Calculated properties

A H–H defect pair (H_i–H_i) in 2H-AlN (charge -1, spin 1/2, about C3v symmetry, nucleus: Al with 4 N at 1.87 to 1.90 Å, 3.67 Å from the atom with the most spin, mean of 3 alike) was studied in r²SCAN on HSE06 geometries (remark: this charge is never the stable one), where its aluminum-27 nuclear quadrupole coupling eQV_zz/h equals -1.29 MHz and its spin-up minus spin-down electron count in the atom's Voronoi cell equals 0.003 electrons.
Within HSE06, a vacancy–C defect pair (VAl–CAl) in sapphire (Al2O3) (charge +2, spin 2, about C1 symmetry, nucleus: Al with 6 O at 1.82 to 2.05 Å, 1.89 Å from the atom with the most spin) (remark: the ground state is unsure) is found to have an aluminum-27 nuclear quadrupole coupling eQV_zz/h of -4.55 MHz, a ηQ of 0.15, a spin-up minus spin-down electron count in the atom's Voronoi cell of -0.008 electrons, a l = 0 projected spin population in the atom's PAW sphere of -0.003 electrons, a Np↑ − Np↓ in the atom's PAW sphere of -0.005 electrons and a d-orbital spin population in the atom's PAW sphere of -0.001 electrons.